formula  system  theory  remark  result
gallium nitride  Sc-for-Ga substitution next to a Be-for-Ga substitution, charge -1, atom: Sc with 4 N at 2.04 to 2.11 Å, part of the defect  r²SCAN ΔSCF  such values missed their lab check, which had only other elements  Sc 2p core-level binding energy shift relative to substitutional Sc on the Ga site in charge state 0 -0.44 eV; initial-state contribution to the Sc 2p core-level shift relative to substitutional Sc on the Ga site in charge state 0 -0.42 eV; final-state relaxation contribution to the Sc 2p BE shift (reference: Sc on the Ga sublattice at charge 0) -0.02 eV
cubic scandium oxide  Sc monovacancy next to an O monovacancy, charge -3, on the Sc site with 6 O at 2.12 Å, atom: Sc with 5 O at 2.06 to 2.22 Å, 2.1 Å from the defect  HSE06 ΔSCF on r²SCAN geometries  such values missed their lab check, which had only other elements  ΔE_B(Sc 2p) relative to the same site in the perfect lattice -2.79 eV; Sc 2p XPS chemical shift vs. the mean of all scandium sites in the defect-free crystal -2.82 eV